Cr3TiSi4 in R3, on the lattice of Cr3MnSi4 by GGA-PBE -> mean density of states in a window of roughly ±0.2 eV centred on EF 0.681 states/eV per atom
MgCu2-type ZrV₂, +2.4% biaxial strain in the (001) plane, other dimensions held by r²SCAN -> mean density of states in a window of roughly ±0.2 eV centred on EF 2.357 states/eV per atom, strain energy per atom 16.73 meV/atom, average of the two in-plane principal stresses (tension taken as positive) 6.019 GPa
zirconium titanium nitride Zr₂Ti₃N₅ in I4/mmm, No. 139, +1.5% biaxial strain in the (001) plane, other dimensions held by GGA-PBE -> mean density of states in a window of roughly ±0.2 eV centred on EF 0.457 states/eV per atom, strain energy per atom 9.586 meV/atom, average of the two in-plane principal stresses (tension taken as positive) 8.876 GPa
D023 ZrAl₃, at 5 GPa by r2SCAN+rVV10 -> mean density of states in a window of roughly ±0.2 eV centred on EF 0.247 states/eV per atom
delta-TaN in Fm-3m, No. 225 by PBE+SOC -> mean density of states in a window of roughly ±0.2 eV centred on EF 0.407 states/eV per atom
CaCu5-type YCo₅, -1% biaxial strain in the (0001) plane by LDA -> mean density of states in a window of roughly ±0.2 eV centred on EF 1.739 states/eV per atom, electron spin polarization in an energy window around EF -62.51 %, largest single-site spin moment (m_max) 1.393 Bohr magnetons; vs experimental value: unstrained YCo5 (CaCu5 type, P6/mmm): ordered moment 1.77 μB (for Co, 2c site, neutron diffraction)
gamma''-FeN, +0.8% uniaxial strain along [110] by GGA-PBE -> mean density of states in a window of roughly ±0.2 eV centred on EF 0.654 states/eV per atom, average band velocity magnitude at EF 3.648 10⁵ m/s, strain energy per atom 0.419 meV/atom, applied uniaxial stress (σ > 0 for tension) 1.894 GPa
Cu3Al2 in C2/m by GGA-PBEsol -> mean density of states in a window of roughly ±0.2 eV centred on EF 0.207 states/eV per atom
silver vanadium antimonide AgV₂Sb₃ in P-4m2, No. 115 by GGA-PBE -> mean density of states in a window of roughly ±0.2 eV centred on EF 0.536 states/eV per atom, electron spin polarization in an energy window around EF -6.87 %, largest single-site spin moment (m_max) 0.860 Bohr magnetons
KInCu2O4 in Amm2 by PBE+D3 -> mean density of states in a window of roughly ±0.2 eV centred on EF 0.321 states/eV per atom
cobalt vanadium arsenide CoVAs₂ in Pmn2₁, No. 31 by r²SCAN -> mean density of states in a window of roughly ±0.2 eV centred on EF 0.148 states/eV per atom, electron spin polarization in an energy window around EF -8.67 %, largest single-site spin moment (m_max) 1.342 Bohr magnetons
RbGaCuAs2 in P-4m2, at 6 GPa by LDA (remark: doubtful) -> mean density of states in a window of roughly ±0.2 eV centred on EF 0.194 states/eV per atom
tungsten chromium nitride WCrN in P4/nmm, No. 129, on the lattice of NbCrN by GGA-PBE -> mean density of states in a window of roughly ±0.2 eV centred on EF 0.541 states/eV per atom
BaPaO3 in Pm-3m by GGA-PBEsol -> mean density of states in a window of roughly ±0.2 eV centred on EF 0.654 states/eV per atom, electron spin polarization in an energy window around EF 85.22 %, arithmetic mean of the Voigt and Reuss shear moduli 21.08 GPa, VRH-averaged elastic modulus E 59.78 GPa, stiffness matrix element C11 221.0 GPa, stiffness matrix element C12 72.03 GPa
rock-salt NbC in Fm-3m, No. 225 by SCAN -> mean density of states in a window of roughly ±0.2 eV centred on EF 0.351 states/eV per atom, average band velocity magnitude at EF 8.506 10⁵ m/s
Ru₂PAs in Pmc2₁, No. 26, +6.75% shear strain between [010] and [001] by TPSS -> mean density of states in a window of roughly ±0.2 eV centred on EF 0.544 states/eV per atom